formula, symmetry, functional, remark, formation energy from the elements [eV per atom]
Gd2SmRh9, R-3m, PBE+U, -, -0.52
TlGeI3, #63, PBE, -, -0.57
Cd5SSe2Te2, #160, PBE, doubtful: it includes the strain energy of another functional's geometry, -0.37
K2TaNbO6, Pmm2, PBE, -, -2.62
Ag3Cu3SnBi, #25, PET-OMat-S (machine-learned potential), -, 0.11
BaAl2ZrO6, #155, r2SCAN, doubtful: it includes the strain energy of another functional's geometry, -3.18
ordered PbS0.5Se0.5, #38, rev-vdW-DF2, -, -0.57
NbWCN, #156, PBE, -, -0.60
LiAuS, #70, PBE+D3(BJ), -, -0.78
ordered Mo0.75W0.25Te2, #44, LDA, doubtful: it includes the strain energy of another functional's geometry, -0.18
Na4AgInH8, #65, PBE, -, 0.13
Sn2C3Si3, #156, PBEsol, -, 0.45
WNbS3Te, #156, r²SCAN+rVV10, doubtful: it includes the strain energy of another functional's geometry, -0.81
Ba3Mn2O7, #139, PBE+U, -, -2.53
ordered In0.5Ga0.5P, #156, PBE, -, -0.28
WSnSe4, #187, PBE, doubtful: it includes the strain energy of another functional's geometry, -0.19
Mg2SbTe2, #194, r²SCAN+D3(BJ), -, -0.34
SrMgHfPbO6, Pmm2, PBEsol, -, -2.36
V3Mn3Pb2, #6, MACE-MPA-0 (machine-learned potential), -, 0.25
Sn2ZrTiO6, #107, SevenNet-0 (machine-learned potential), -, -2.37
Ba2ScTaO6, #123, PBEsol, -, -3.24
CaMgBiF, P4/nmm, PET-MAD-S 1.6 (machine-learned potential), -, -1.95
RhCoAl2, #12, r2SCAN, not the ground state; doubtful, -0.46
Ga2InBN4, Pm, PET-OMAD-S (machine-learned potential), -, -0.35
ordered GaP0.2Sb0.8, #44, PBE, -, -0.18
ordered Hg0.8Zn0.2S, #119, PBE+D3, -, -0.37
Rh2ZnGe3, #42, PBE, -, -0.29
MgGaScO4, #74, LDA, doubtful: it includes the strain energy of another functional's geometry, -3.02
ordered AlP0.4As0.6, #44, WC, -, -0.52
Zr4S4SeTe3, #160, PET-MAD-S 1.6 (machine-learned potential), -, -1.50
TaVSe5, #26, PBEsol, -, -0.33
Al4SbAs3, P3m1, r2SCAN, -, -0.50